Calculated properties

Task: estimate the DFT-r2SCAN result for a Ga atom (with a share of the trapped electrons; neighbours O at 1.87, 1.88 and 1.93 Å; nearest metal Ga at 2.40 Å; 1.57 Å from the defect) at an O vacancy (charge 0; the missing O was bonded to 3 Ga; nearest metals Ga at 1.4 Å, Ga at 1.6 Å, Ga at 2.6 Å, Ga at 3.3 Å and Ga at 3.3 Å) in non-crystalline Ga-Zn oxide of metal composition Ga:Zn = 5:1 (remark: not checked against measurements; a learned potential made the glass; includes a lasting rearrangement of the glass; with the core hole its sign may differ).
Answer: initial-state Ga 1s core-level binding energy shift relative to the Ga average in the defect-free film 0.05 eV and Ga 1s binding energy shift in the initial-state approximation, relative to the same atom without the defect -0.03 eV

Task: estimate the DFT-r2SCAN result for a Ga atom (with a share of the trapped electrons; neighbours O at 1.89, 1.90 and 1.94 Å; nearest metal In at 2.66 Å; 1.97 Å from the defect) at an O vacancy holding one H (charge -1; as H on metal; the missing O was bonded to 1 In and 2 Ga; nearest metals Ga at 2.0 Å, Ga at 2.2 Å, In at 2.3 Å, In at 2.8 Å and In at 3.5 Å) in amorphous In-Ga oxide (In:Ga = 1:1) (remark: not checked against measurements; a learned potential made the glass; metals trap two of the electrons, and in HSE06 such forms are almost never as stable as charge +1; includes a lasting rearrangement of the glass; without the cell's charged background, about 0.2 eV higher per unit of positive charge; with the core hole its sign may differ).
Answer: initial-state Ga 1s core-level binding energy shift relative to the Ga average in the defect-free film 0.00 eV and Ga 1s binding energy shift in the initial-state approximation, relative to the same atom without the defect 0.15 eV

Q: What does DFT-r2SCAN give for a Ga atom (bonded to 4 O; 3.16 Å from the defect) at an O vacancy (charge 0; the missing O was bonded to 2 In and 2 Ga; nearest metals Ga at 1.0 Å, Ga at 2.2 Å, In at 2.2 Å, In at 2.8 Å and Ga at 3.2 Å) in non-crystalline In-Ga oxide of metal composition In:Ga = 1:5 (remark: not checked against measurements; a learned potential made the glass; with the core hole its sign may differ)?
A: The initial-state Ga 1s core-level binding energy shift relative to the Ga average in the defect-free film is 0.09 eV and the Ga 1s binding energy shift in the initial-state approximation, relative to the same atom without the defect is 0.02 eV.

Task: estimate the DFT-r2SCAN result for a Ga atom (bonded to 4 O; 3.01 Å from the defect) at interstitial H (charge -1; as a hydroxyl; nearest metals Ga at 2.5 Å, Zn at 2.5 Å, Zn at 2.5 Å, Ga at 3.0 Å and Ga at 3.0 Å) in non-crystalline Ga-Zn oxide of metal composition Ga:Zn = 2:1 (remark: not checked against measurements; a learned potential made the glass; metals trap two of the electrons; includes a lasting rearrangement of the glass; without the cell's charged background, about 0.2 eV higher per unit of positive charge; with the core hole its sign may differ).
Answer: initial-state Ga 1s core-level binding energy shift relative to the Ga average in the defect-free film 0.03 eV and Ga 1s binding energy shift in the initial-state approximation, relative to the same atom without the defect 0.23 eV

Q: What does DFT-r2SCAN give for a Ga atom (bonded to 5 O; 3.50 Å from the defect) at interstitial H (charge -1; as H on metal; nearest metals Ga at 1.6 Å, Ga at 2.8 Å, Ga at 2.9 Å, Ga at 3.0 Å and Ga at 3.2 Å) in amorphous Ga2O3 (a-Ga2O3) (remark: not checked against measurements; a learned potential made the glass; usually not the lowest form at this charge; without the cell's charged background, about 0.2 eV higher per unit of positive charge; with the core hole its sign may differ)?
A: The initial-state Ga 1s core-level binding energy shift relative to the Ga average in the defect-free film is 0.14 eV and the Ga 1s binding energy shift in the initial-state approximation, relative to the same atom without the defect is -0.28 eV.

Task: estimate the DFT-r2SCAN result for a Ga atom (bonded to 4 O; 3.93 Å from the defect) at interstitial H (charge -1; as H on metal; nearest metals Ga at 1.5 Å, In at 2.3 Å, Ga at 3.4 Å, Ga at 3.7 Å and Zn at 3.8 Å) in amorphous In-Ga-Zn oxide (In:Ga:Zn = 3:2:1) (remark: not checked against measurements; a learned potential made the glass; usually not the lowest form at this charge; includes a lasting rearrangement of the glass; without the cell's charged background, about 0.2 eV higher per unit of positive charge; with the core hole its sign may differ).
Answer: initial-state Ga 1s core-level binding energy shift relative to the Ga average in the defect-free film 0.24 eV and Ga 1s binding energy shift in the initial-state approximation, relative to the same atom without the defect 0.01 eV

Task: estimate the DFT-r2SCAN result for a Ga atom (bonded to 4 O; 3.03 Å from the defect) at an O vacancy holding one H (charge -1; as H on metal; the missing O was bonded to 1 Ga and 3 Zn; nearest metals Ga at 1.7 Å, Zn at 1.9 Å, Zn at 2.1 Å, Zn at 2.3 Å and Ga at 3.5 Å) in non-crystalline Ga-Zn oxide of metal composition Ga:Zn = 1:2 (remark: not checked against measurements; a learned potential made the glass; metals trap two of the electrons, and in HSE06 such forms are almost never as stable as charge +1; without the cell's charged background, about 0.2 eV higher per unit of positive charge; with the core hole its sign may differ).
Answer: initial-state Ga 1s core-level binding energy shift relative to the Ga average in the defect-free film -0.12 eV and Ga 1s binding energy shift in the initial-state approximation, relative to the same atom without the defect -0.16 eV

Task: estimate the DFT-r2SCAN result for a Ga atom (bonded to 4 O; 2.53 Å from the defect) at interstitial H (charge +1; as a hydroxyl; nearest metals Ga at 2.4 Å, Ga at 2.5 Å, Ga at 2.6 Å, Zn at 2.9 Å and Zn at 3.1 Å) in non-crystalline Ga-Zn oxide of metal composition Ga:Zn = 1:1 (remark: not checked against measurements; a learned potential made the glass; includes a lasting rearrangement of the glass; without the cell's charged background, about 0.2 eV higher per unit of positive charge; with the core hole its sign may differ).
Answer: initial-state Ga 1s core-level binding energy shift relative to the Ga average in the defect-free film 0.33 eV and Ga 1s binding energy shift in the initial-state approximation, relative to the same atom without the defect 0.10 eV